At the PBE surface energies in the Wulff construction level, AuIn2 (C1) (In richness: 0.25) shows a {100} facet exposure percentage of 0.0 % and a fraction of the surface made up of the dominant crystal faces of 42.9 %.
At the r2SCAN level, alpha-GaPO4 (P3121) shows a mass density of 3.55 g/cm³, an energy above the convex hull of competing phases of -60 meV atom⁻¹ and an atomization energy per atom of 5.24 eV per atom. As measured, it has a density of 3570 kg/m³.